Computed values

reaction Rh(acac)3* + O* → Rh(CH3C(O)CHC(CH2)O)(acac)2* + OH* on Rh(211) precovered with 5.6 O per nm², 1.78 nm² cell, acac: acetylacetonate / harmonic transition-state theory on rev-vdW-DF2 (remark: this method missed its lab check on clean surfaces' barriers; the layer rearranges into a higher form than its reference, and a lower one may exist; may be too fast, as any rise to the separated fragments isn't counted) / log10 of the forward rate constant in s⁻¹ at 200 °C, per site at unit coverages 1.1 / log10 of the forward rate constant in s⁻¹ at 300 °C, per site at unit coverages 3.0 / log10 of the forward rate constant in s⁻¹ at 400 °C, per site at unit coverages 4.4
Ti diffusion along the (20-21)[1-210] symmetric tilt grain boundary in hcp Ru / RPBE (remark: the same calculation in r2SCAN missed its lab check) / activation energy for migration of the Ti–vacancy pair on Ru sites along [1-210] 1.68 eV / activation energy for migration of the Ti–vacancy pair on Ru sites along [10-1-4] 2.97 eV
monoclinic HfO2 in P21/c, interstitial Fe, charge +2, 2 unpaired electrons, no free-carrier scattering, 1e20 defects/cm³, 300 K, relaxation-time approximation / r²SCAN + T-matrix and Boltzmann transport (remark: this method missed its lab check on dopants that give free carriers; the defect's scattering is probably a little low; leaves out scattering by the defect's spin or reorientation; the host's anharmonic force constants fit less well than usual) / frequency below which phonons contribute 50% of κL 2.1 THz / phonon MFP Λ at κ_cum/κL = 50% 41 nm
gaseous MoH2Cl, name: chlorodihydridomolybdenum / binary-encounter-Bethe (BEB) theory on G0W0 levels//ωB97X-D3(BJ) (remark: not checked against measurements) / total electron ionization cross section at 10 eV 0.125 Å² / total electron ionization cross section at 12 eV 0.580 Å² / total electron ionization cross section at 15 eV 2.39 Å² / total electron ionization cross section at 20 eV 5.02 Å² / total electron ionization cross section at 30 eV 8.05 Å² / total electron ionization cross section at 50 eV 10.1 Å²
O vacancy close to the o-Hf₀.₅Zr₀.₅O₂(100)/a-Al₂O₃ heterointerface, d_int = 0.0 Å (in a-Al₂O₃, from interface #1) / HSE (remark: one site in one model; a lower structure may be missing; this method missed its lab check) / trap energy above the o-Hf₀.₅Zr₀.₅O₂ valence band maximum, +2/+1 transition 4.23 eV
bare α-Al2O3(0001), N atom (bonded to H and 2 C, and to Al of the surface) of intact adsorbed HNEtMe, coverage 0.73 per nm² / r²SCAN ΔSCF on r²SCAN+rVV10 geometries / N 1s binding energy (referenced to the vacuum level of the adsorbate-free surface, calibrated to one measured line) 406.07 eV
an intermediate of the gas-phase protolysis SiHCl(NH2)2 + NH3 → SiH(NH2)3 + HCl, singlet, whose only reacting bonds are the old H-N and the new Si-N / r²SCAN-D4//ωB97X-D3(BJ) (remark: not checked against measurements) / enthalpy change from the free reactants at 298 K 9.1 kJ/mol
WC in P-6m2, free-standing 0.71 nm thick (0001) film, 5 atomic layers, both faces W-terminated, with 6.8 F atoms/nm² adsorbed in an ordered layer on the top face / RPBE on rescaled r²SCAN geometries (remark: not checked against measurements) / adsorption energy per F atom relative to ½ F₂ (negative = bound, no ZPE) -3.37 eV
ZrN(100) surface carrying 4.8 adsorbed oxygen atoms per nm², with no adsorbates beforehand, removal of one surface atom as NO(g), surface unit cell of 0.84 nm² / RPBE//r²SCAN+rVV10 (remark: not checked against measurements; a rebuilt layer, which a real surface needn't reach; an upper bound) / energy required for removal at the least strongly held site found, any ligands being taken from the surface 9.50 eV
cubic Y₂O₃, interstitial Pd diffusion, path: the lowest for long-range travel, charge +2 / r²SCAN (remark: a change of spin could lower the barrier; the supercell may bias an open shell's anisotropy; not checked against measurements) / lowest principal value of the migration dipole tensor, P_saddle − ⟨P_ground⟩ with the ground state averaged over its orientations (positive when it dilates the lattice) -4.3 eV / intermediate principal value of the saddle-point elastic dipole tensor relative to the orientation-averaged ground state (positive = expansive) 6.1 eV / largest principal value of the saddle-point elastic dipole tensor relative to the orientationally averaged ground-state dipole tensor (positive for lattice expansion) 8.8 eV
shorted FeCAP made of (001)-oriented Pca21 Hf₀.₅Zr₀.₅O₂ and (111)-oriented, titanium-terminated TiN electrodes, 8 cation planes thick, ordered alloy, rock-salt TiN strained to fit the film, single domain, polarization counted from cubic fluorite, with Si in place of all the outermost cations at its top interface / RPBE on r²SCAN+rVV10 geometries (remark: not checked against measurements; an interface reacted) / difference in average electron barrier height of the two interfaces (polarization up minus down) -0.29 eV / up-polarity energy with respect to down polarity -0.01 J/m^2
monoclinic ZrO₂ in P2₁/c, complex of Zr-site Ga and Zr-site Si (Ga_Zr–Si_Zr), in the q = -1 charge state / r²SCAN (remark: such values missed their lab check) / initial-state O 1s core-level binding energy shift relative to the pristine crystal for an atom 6.0 Å from the defect center -0.37 eV
near-interface Mo vacancy in the amorphous HfO₂/monolayer MoS₂ stack, 3.0 Å into monolayer MoS₂ from interface 1, site bonded to 6 S / HSE06+D3(BJ) (remark: one site in one model; shallow levels aren't counted; includes a wider rearrangement of the stack; the carrier is trapped on other atoms nearby) / stable charge q (EF at the ML MoS₂ VBM) 4 e / most stable charge state for EF at the CBM of single-layer MoS₂ -2 e
Cu in Fm-3m, Mg–Mg solute pair (both atoms on Cu lattice sites), 108-site supercell, pair separation 4.39 Å, lattice-site separation 4.37 Å, 2 common host neighbors / PBEsol on rescaled r²SCAN geometries (remark: the same calculation in r2SCAN missed its lab check on indium's pairs in Cu and Ag) / Eb (positive if bound) 0.005 eV
bare W(100), one impact of a neutral 25 eV He atom, incident along the normal, on a line that passes 0.55 Å from W at the top and 1.49 Å from W 1.5 Å below the top, slab at 0 K, depths below the host's highest atom, negative above it / r²SCAN molecular dynamics (remark: one trajectory, not a mean) / E_kin of the projectile at 13.1 fs 22.04 eV / E_kin of the projectile at 17.1 fs 23.15 eV / E_kin of the projectile at 22.9 fs 23.40 eV / E_kin of the projectile at 28.7 fs 23.77 eV / E_kin of the projectile at 32.5 fs 23.80 eV
amorphous multicomponent oxide with In, Ga and Zn cations in a mole ratio of 1:3:6, O atom (neighbours Ga at 1.83 Å (which has 4 O), Zn at 2.03 Å (4 O), In at 2.10 Å (6 O)), quenched sample no. 7, free of defects, convolved with a 1 eV broadening function, energies calibrated on the observed peak of ZnO / r²SCAN with a full core hole (remark: such values missed their lab check; a learned potential made the glass) / O K-edge XANES onset energy at σ = 0.25 Mb 532.13 eV / O K-edge XAS centroid (528–548 eV) 538.32 eV / photon energy of the 1st of 3 absorption maxima at the oxygen K edge 534.4 eV / photon energy of O K-edge absorption peak 2 of 3 537.8 eV / O K-edge absorption peak energy (3rd of 3 peaks) 545.4 eV
wurtzite AlN in P63mc, As on Al's site, net spin 1 μB at charge -3 and 0 μB at charge -4 / HISS + one-dimensional multiphonon theory with HSE06 coupling (remark: one charge is never the lowest (negative U); an unsure charge correction; the repulsion is overstated; such values missed their lab check badly, and real capture can be far faster) / σn(T = 300 K) for direct multiphonon capture of an electron at a defect of charge -3 1.9e-24 cm²
Si(110) with a monolayer of F (one on each outermost Si atom), etch step F2(g) → F (on the site's own Si and its neighbour Si) + F (on the site's own Si), with the surface's Si-Si (the named bond) parted (the first reaction of F2 near the Si-Si chain bond of (*Si)(*SiF)SiF2; once the site has reacted with 1 F2), 1.25 nm² supercell / r²SCAN+rVV10 / Δμ⊥ per cell (initial surface → adsorbed products, outward positive) -0.07 e Å
α-quartz SiO2 in P3221, Al on Si's site next to interstitial F, net spin 1 μB at charge +1 and 0 μB at charge 0 / DD-r²SCAN (remark: the same atoms are lower as another defect; such values missed their lab check) / reorganisation energy λ for q = +1, starting at the q = 0 equilibrium geometry 1.45 eV / Huang–Rhys factor in charge state +1, starting from the geometry of charge state 0 28 / ħω_eff, charge state q = +1, along the +1/0 configuration coordinate 44 meV / reorganisation energy λ for q = 0, starting at the q = +1 equilibrium geometry 1.80 eV / Huang–Rhys factor in charge state 0, starting from the geometry of charge state +1 29 / ħω_eff, charge state q = 0, along the +1/0 configuration coordinate 55 meV
β-Si₃N₄(0001) with NH₂ and NH coverages of 6.0 and 6.0 nm⁻², band of the bend of NH bonded to two Si (the lower in wavenumber of 2 such; 3 modes per cell) at the reacting site before the step N-H* + HfBr4 → N-HfBr3* + HBr, 1.5 nm² supercell / rev-vdW-DF2 (remark: not checked against measurements) / infrared intensity per cell for polarization perpendicular to the surface 1.1 km/mol
Ge-I, N-vacancy complex (N_Ge–V_Ge), at the measured lattice, charge 0, spin 1/2, about Cs symmetry, nucleus: Ge with 4 Ge at 2.45 to 2.46 Å, 4.13 Å from the atom with the most spin / r²SCAN on HSE06 geometries (remark: probably depends on the cell's size; sensitive to the k-mesh; rough, as it's sensitive to the k-mesh; the isotropic part lacks core polarization) / isotropic hyperfine coupling A_iso of the ⁷³Ge nucleus -7.23 MHz / ⁷³Ge axial hyperfine parameter b (defined by A∥ = a + 2b) -2.26 MHz
reactant complex of the gas-phase abstraction Ni(tmeda)Cl2 + Cl → Ni(CH3N(CH3)CH2CHN(CH3)CH3)Cl2 + HCl, doublet; tmeda: tetramethylethylenediamine / ωB97M-V//ωB97X-D3(BJ) (remark: not checked against measurements; spin-contaminated) / enthalpy change from the free reactants at 298 K -76.6 kJ/mol
the gas-phase protolysis VOCl3 + HI → VOCl2I + HCl / ωB97X-D3(BJ) / molar activation entropy from infinitely separated reactants along the singlet reaction path at 1 bar and 298 K -136.3 J/(mol K) / ZPVE term in the enthalpy barrier for the singlet channel with respect to infinitely separated reactants -2.1 kJ/mol
bare InAs (110) substrate, Si atom (in C3H9Si; bonded to 3 C, and to As of the surface) of the adsorbed product of the step SiMe3(NMe2) → SiMe3* + NMe2*, adsorption density 0.64 nm⁻² / PBEsol ΔSCF on r²SCAN+rVV10 geometries (remark: its lab check passed, but had no case like this; the product may have lower forms) / Si 2p3/2 binding energy (referenced to the vacuum level of the adsorbate-free surface, calibrated to one measured line) 104.92 eV
gaseous BCl2(NC4H8), name: dichloro(pyrrolidino)borane / ωB97M-V//ωB97X-D3(BJ) (remark: not checked against measurements; the ion is at best metastable; a dipole-bound anion wouldn't show in this basis) / adiabatic electron affinity (AEA) -0.72 eV
the gas-phase dissociation Hf(SiCl3)(NMe2)3⁺ (rearranged) → Hf(NMe2)3⁺ + SiCl3 / ωB97M-V//ωB97X-D3(BJ) (remark: not checked against measurements) / ΔE of dissociation at 0 K 1.49 eV
clean Ni(111) surface, surface Ni atom (bonded to H and 9 Ni, and to Si of the adsorbate; 0.1 Å above the adsorbate-free surface's top heavy atom; one of 3 alike) beside the adsorbed product of the step SiH4 → SiH3* + H*, adsorption density 1.20 nm⁻² / PBEsol ΔSCF on r²SCAN+rVV10 geometries (remark: its lab check passed, but had no case like this; the product may have lower forms; about the mean of a spin-split line) / Ni 2p3/2 BE shift from the substrate signal 0.43 eV
gaseous PHCl2, name: dichlorophosphine / G0W0@ωB97X-D3(BJ)//ωB97X-D3(BJ) (remark: not checked against measurements) / ionization energy of occupied level 7, counted from the highest, degenerate levels grouped 20.2 eV / ionization energy of occupied level 8, counted from the highest, degenerate levels grouped 25.6 eV / ionization energy of occupied level 9, counted from the highest, degenerate levels grouped 26.9 eV
amorphous In-Ga-Zn oxide (In:Ga:Zn = 3:2:1), 19 non-hydroxyl O atoms (those within 4 Å of the defect) at an O vacancy holding two H (charge +2; as one H on metal and a hydroxyl; the missing O was bonded to 2 In and 1 Ga; nearest metals In at 2.0 Å, In at 2.1 Å, Ga at 2.8 Å, Ga at 3.0 Å and Ga at 3.4 Å) / r²SCAN (remark: not checked against measurements; a learned potential made the glass; without the cell's charged background, about 0.2 eV higher per unit of positive charge) / mean O 1s ΔBE (initial state, same atoms, defective minus defect-free) 0.04 eV
CoSi2 in Fm-3m, randomly placed Sn atoms on Si sites, 12.1 per 100 lattice sites, or 18% of the Si sites / GGA-PBEsol / typical Sn–Sn nearest-neighbor distance 2.90 Å / typical dNN(Sn→Co) 2.45 Å / typical dNN(Sn→Si) 2.74 Å / typical Co–Co nearest-neighbor distance 3.67 Å / typical dNN(Co→Si) 2.27 Å / typical Si–Si nearest-neighbor distance 2.61 Å
indium interstitial in amorphous Zn₂SiO₄, total charge +1, EF halfway between the band edges, sample mean over cells with the metal at each cell's lowest-energy site / DD-PBE0 on r²SCAN geometries (remark: not checked against measurements; a learned potential made the glass) / solution energy (atomic In reference) -2.59 eV
O on NbSi₂(10-12), Si-terminated and precovered with 11.7 O adatoms/nm², 1.53 nm² surface supercell / rev-vdW-DF2 (remark: this method missed its lab check on clean surfaces; the surface itself rearranges; the layer has a lower arrangement that the search missed; may include a further rebuilding of the surface) / formation energy referenced to gas-phase H₂O and H₂ -1.54 eV / adsorption energy penalty vs. the clean surface (positive = weaker binding) -0.09 eV